Compound, Space group, System, Method, Largest displacement magnitude among host-lattice atoms [Å]
NiO, R-3m, "neutral H interstitial, 28-atom cell", PBEsol, 0.283
TaC, P63/mmc, "neutral interstitial Ta, 32-atom cell", PBE, 0.176
alpha-Ti, P63/mmc, "neutral H interstitial, under +2.4% of biaxial strain in the (0001) plane, 36-atom cell", PBE, 0.048
SnGeSi14, P-42m, "neutral Li interstitial, 32-atom cell", PBEsol, 0.072
AlB2-type TaB2, -, "neutral interstitial B, 24-atom cell", r²SCAN, 0.717
MgZnO2, P3m1, "neutral F interstitial, 36-atom cell", PBEsol, 0.195
AlB7N8, Cm, "neutral Li interstitial, 48-atom cell", PBE, 0.173
CoNiB, Ima2, "neutral O interstitial, 24-atom cell", PBEsol, 0.198
Ga2Al2PAs3, P3m1, "neutral interstitial P, 32-atom cell", PBE, 1.237
rock-salt ZrN, Fm-3m, "neutral C interstitial, 32-atom cell", PBE, 1.379
AgAsS2, R-3, "neutral Ag interstitial, 24-atom cell", PBEsol, 0.144
Ge2SSe, Cm, "neutral Ge interstitial, 36-atom cell", PBEsol, 0.952
NbMoN2, P3m1, "neutral O interstitial, 32-atom cell", PBE, 0.650
InGaNAs, R3m, "neutral missing Ga atom, 28-atom cell", PBEsol, 0.483
TiNbAlC, P-3m1, "neutral interstitial C, 32-atom cell", r²SCAN, 0.117
ThOSe, P4/nmm, "neutral H interstitial, 24-atom cell", r²SCAN, 0.048